PBEsol gives Pt3PbCaO8 (space group R3m) a computed smallest valence-to-conduction band gap at the same k-point of 0.670 eV.

HSE06@PBE gives Al2PAs (space group Cm) a computed smallest valence-to-conduction band gap at the same k-point of 2.452 eV.